First-principles data

We ran PBE0-D3(BJ)/SMD//B3LYP-D4 on the aqueous cleavage of the Si-O bond of SiF3-OSiF3 (a cluster model of SiO2) by HF with H3O⁺ (3 further explicit waters, etchant at 1 mol/L, its parts already together, associative path) (remark: this method missed its lab check) and found that its product-complex free energy at 25 °C, referenced to the free reactants is 30.4 kJ mol⁻¹.
We ran r2SCAN-D4/SMD//B3LYP-D4 on the oxidation of the Ge–Si bond in SiGe (modeled by the cluster GeH(SiH3)(OH)-SiH3) by H2O2 combined with HCl in aqueous solution (3 extra explicit H2O, preassociated etchant at 1 mol/L, multistep oxidation) (remark: this method missed its lab check) and found that its product-complex free energy at 25 °C, referenced to the free reactants is -441.3 kJ mol⁻¹.